Compound, Space group, System, Functional, Remark, Result
pair of neutral V and Mn atoms in vacuum, -, "Φ = V/VC, with VC the bare-nucleus Coulomb repulsion, lowest electronic state found", scalar-relativistic r²SCAN, not checked against measurements; r2SCAN's free V atom has a configuration that isn't the lowest in CCSD(T), screening function of the repulsive pair potential at 1.4 Å 0.000153; screening function of the repulsive pair potential at 1.5 Å -0.000107; screening function of the repulsive pair potential at 1.6 Å -0.000235
cubic yttria, -, "Sr(Y) center, Wyckoff 8a site, 6-fold coordinated by O, mean neighbour distance 2.28 Å", HSE06, a lower state may be missing; not checked against measurements, "zero-phonon line (ZPL) for electron capture at q = 0 5.00 eV; structural relaxation energy after a defect of charge 0 captures an electron 1.26 eV; average vibrational quantum for electron capture by a centre of charge 0 48 meV; lower-bound estimate of the Huang–Rhys parameter S for electron trapping in charge state 0 26.1; classical NMP barrier (e⁻ capture, initial charge state 0) 2.77 eV; emission peak energy for radiative electron capture in charge state 0 3.74 eV"
pair of neutral Ne and Si atoms in vacuum, -, for the lowest-energy unrestricted determinant found, scalar-relativistic r²SCAN, -, twice the total spin projection (2S_z) at 0.1 Å 0.00; twice the total spin projection (2S_z) at 0.125 Å 0.00; twice the total spin projection (2S_z) at 0.15 Å 0.00; twice the total spin projection (2S_z) at 0.2 Å 0.00; twice the total spin projection (2S_z) at 0.25 Å 0.00; twice the total spin projection (2S_z) at 0.3 Å 0.00
amorphous phase of InGaZnO4 (270 K/ps quench), -, "O atom (of a hydroxyl; neighbours Ga at 2.00 Å (which has 4 O), Zn at 2.04 Å (4 O), Zn at 2.10 Å (4 O); H at 0.983 Å; 0.98 Å from the defect) at interstitial H (charge +1; as a hydroxyl; nearest metals Ga at 2.4 Å, Zn at 2.4 Å, Zn at 2.6 Å, Zn at 2.9 Å and Zn at 3.2 Å)", r²SCAN with a full core hole, such values missed their lab check; a learned potential made the glass, "defect-induced shift of the same atom's O K-edge onset 2.56 eV; ΔE_centroid (O K-edge XAS, relative to the same atom without the defect) 1.06 eV"
α-cristobalite SiO2(101) with 4.9 Si-H per nm², -, "reaction Ru(tmm)(CO)3 → Ru(tmm)(CO)2* + CO (Ru(tmm)(CO)3 = tricarbonyl(trimethylenemethane)ruthenium), 1.63 nm² cell", optB88-vdW//r²SCAN+rVV10, not checked against measurements, overall energy change of reaction from isolated reactants to isolated products 1.11 eV
the aqueous cleavage of the Si-Si bond of SiH2(SiH3)-SiH3 (a cluster model of silicon) by water, -, "3 further explicit waters, in pure water, direct path with no adduct", PBE0-D3(BJ)/SMD//B3LYP-D4, this method missed its lab check, "free energy of the pre-reaction complex with respect to the isolated reactants at 25 °C 18.5 kJ mol⁻¹; Gibbs free energy of the transition state (Si–O formation, Si–Si cleavage and 4 H transfers) relative to the separated reactants at 25 °C 128.6 kJ mol⁻¹; Gibbs energy ΔG of the post-reactive complex relative to the reactants at infinite separation (25 °C) -26.1 kJ mol⁻¹"
alpha-PbO2-type polymorph of TiO2 with 1 yttrium and 1 vanadium co-substituted for titanium in every 8 formula units, -, "stress-free P1 structure, lowest-energy arrangement identified", HSE06 on r²SCAN+rVV10 geometries, not checked against measurements; the α-PbO2-type cell is partly reconstructed; the α-PbO2-type cell's phonons weren't tested, computed Eg 3.7 eV
rutile TiO2–SiO2 with (001) superlattice ordering, -, "1 and 1 cation planes in turn, stress-free, space group Cmmm, the ideal rutile cell's axes a ≤ b, single domain at 0 K and fixed strain", r²SCAN+rVV10 with PBEsol's Born charges and ε∞, this method missed its lab check; undoped rutile TiO2 comes out much too soft, effective dielectric permittivity across the layers for a field swing of ±1 MV/cm 113; field-induced out-of-plane polarization at 1 MV/cm 9.88 μC/cm²; energy storage density at 1 MV/cm perpendicular to the layers 4.65 J/cm³
gas-phase dissociation ZnMe(dmp) → ZnMe + dmp, -, dmp: 3-dimethylaminopropyl, ωB97M-V//ωB97X-D3(BJ), not checked against measurements, BDE at 0 K 3.34 eV
iodine adatom on the (110) face of IrAl with both aluminum and iridium in the terminating layer, -, -, detailed balance with unit sticking on RPBE//rev-vdW-DF2, the same calculation in rev-vdW-DF2 missed its lab check on binding energies, base-10 logarithm of the desorption rate constant in s⁻¹ at 200 °C -10.4; base-10 logarithm of the desorption rate constant in s⁻¹ at 300 °C -6.2; base-10 logarithm of the desorption rate constant in s⁻¹ at 400 °C -3.2
zinc-blende GaAs, F-43m, "Al on Ga's site, neutral, 1e20 defects/cm³", HSE06 (partly with r²SCAN force constants) + T-matrix and Boltzmann transport, the same calculation in r2SCAN missed its lab check, κ_lat at 300 K with the defects modeled as pure mass disorder 40.5 W/(m·K); lattice thermal conductivity κL at 300 K including only the force-constant perturbation of the defect 45.8 W/(m·K)
isolated slab with 8 metal-atom layers built from bulk ferroelectric Pca21 HfO2 in the (011) orientation, -, "polar axis: c, adsorbed HCl: 1 per face, cell area: 37 Å²", r²SCAN on r²SCAN+rVV10 geometries, not checked against measurements, "bulk energy difference ΔE, parent phase minus monoclinic (P21/c) phase 61.7 meV per cation"